Simulation summary

RuPtCoAl3 (P4mm), +1.5% biaxial strain in the (001) plane / r²SCAN / density of states within about 0.2 eV of the Fermi level 0.285 states/eV per atom / spin polarisation near the Fermi level 1.46 % / largest spin moment on one atom 0.703 μB
Al4NBi3 (Amm2), at 4 GPa / LDA / density of states within about 0.2 eV of the Fermi level 0.407 states/eV per atom
Co2 Ge1 Ru2 Si1 (P4mm, No. 99), on the lattice of Co2Ni2GeSi / r²SCAN / density of states within about 0.2 eV of the Fermi level 1.221 states/eV per atom / elastic constant C11 448.4 GPa / elastic constant C12 383.8 GPa / elastic constant C13 292.5 GPa / elastic constant C33 554.7 GPa / elastic constant C44 -5908 GPa
TiB2 (titanium diboride) (P6/mmm, No. 191), on the lattice of CrB2 / WC / density of states within about 0.2 eV of the Fermi level 0.115 states/eV per atom
Ti6CoZn (I4/mmm) / HSE03 / density of states within about 0.2 eV of the Fermi level 0.687 states/eV per atom / spin polarisation near the Fermi level 4.03 % / largest spin moment on one atom 1.798 μB
PbIn2O4 (R-3m) / SCAN+rVV10 / density of states within about 0.2 eV of the Fermi level 0.115 states/eV per atom
palladium sulfide (Pd3S) (Cmcm, No. 63), +1.5% uniaxial strain along [100] / HSE06 / density of states within about 0.2 eV of the Fermi level 0.193 states/eV per atom / energy relative to the unstrained cell 0.929 meV/atom / uniaxial stress, positive in tension 1.361 GPa
niobium phosphide (Nb4P5) (I4/m, No. 87), +1% biaxial strain in the (001) plane, other dimensions held / r²SCAN / density of states within about 0.2 eV of the Fermi level 0.507 states/eV per atom
uranium bismuth telluride (UBiTe) (P4/nmm, No. 129), +1% biaxial strain in the (001) plane / GGA-PBEsol / density of states within about 0.2 eV of the Fermi level 2.547 states/eV per atom / spin polarisation near the Fermi level 89.76 % / largest spin moment on one atom 2.515 μB / energy relative to the unstrained cell 3.207 meV/atom / mean in-plane stress, positive in tension 1.698 GPa
Cu2 Ge1 P1 Y1 (I4mm, No. 107), on the lattice of YRu2GeP / LDA (remark: doubtful) / density of states within about 0.2 eV of the Fermi level 0.415 states/eV per atom
sodium scandium titanium oxide (Na2ScTiO4) (P2/m, No. 10) / GGA-PBEsol / density of states within about 0.2 eV of the Fermi level 0.371 states/eV per atom / spin polarisation near the Fermi level 65.22 % / largest spin moment on one atom 0.690 μB
intermetallic LuZnSn2 (P4/nmm, No. 129) / optB88-vdW / density of states within about 0.2 eV of the Fermi level 0.411 states/eV per atom
Sc3Ru2Fe (P4/mmm), at 12 GPa / GGA-PBEsol / density of states within about 0.2 eV of the Fermi level 0.930 states/eV per atom / spin polarisation near the Fermi level -37.72 % / largest spin moment on one atom 0.959 μB
intermetallic Cu2Al5 (I4/mmm, No. 139), -0.75% biaxial strain in the (100) plane / v2-sregTM / density of states within about 0.2 eV of the Fermi level 0.363 states/eV per atom
Ag2GeSiTe4 (Fmm2), +2% uniaxial strain along [001] / GGA-PBEsol / density of states within about 0.2 eV of the Fermi level 0.059 states/eV per atom / energy relative to the unstrained cell 0.784 meV/atom / uniaxial stress, positive in tension 0.452 GPa
intermetallic ScPt7 (Fm-3m, No. 225) / r²SCAN (remark: doubtful) / density of states within about 0.2 eV of the Fermi level 0.951 states/eV per atom
vanadium chromium germanide (V6CrGe) (Pm-3, No. 200), +2.4% uniaxial strain along [001] / r²SCAN / density of states within about 0.2 eV of the Fermi level 0.817 states/eV per atom / energy relative to the unstrained cell 6.191 meV/atom / uniaxial stress, positive in tension 6.302 GPa
intermetallic Os4Al (I4/m, No. 87) / r²SCAN / density of states within about 0.2 eV of the Fermi level 0.875 states/eV per atom
intermetallic WIr2 (C2/m, No. 12) / r²SCAN+rVV10 / density of states within about 0.2 eV of the Fermi level 0.728 states/eV per atom
yttrium tantalum niobium germanide (Y2TaNb3Ge4) (C222, No. 21) / v2-sregTM / density of states within about 0.2 eV of the Fermi level 0.324 states/eV per atom
intermetallic Hf6SnBi2 (P-62m, No. 189), +3% uniaxial strain along [0001], other dimensions held / HISS / density of states within about 0.2 eV of the Fermi level 0.296 states/eV per atom
ScNbRuIn (P4mm) / HSE06 / density of states within about 0.2 eV of the Fermi level 0.502 states/eV per atom / mean Fermi velocity 4.276 10⁵ m/s
TiVCr2N4 (Pmmm), at 6 GPa / LAK / density of states within about 0.2 eV of the Fermi level 0.455 states/eV per atom / spin polarisation near the Fermi level 5.51 % / largest spin moment on one atom 2.680 μB
intermetallic Ni8Mg (I4/mmm, No. 139) / GGA-PBEsol / density of states within about 0.2 eV of the Fermi level 1.555 states/eV per atom / spin polarisation near the Fermi level -70.35 % / shear modulus (Hill average) 91.34 GPa / Young's modulus (Hill average) 235.8 GPa / elastic constant C11 332.2 GPa / elastic constant C12 77.69 GPa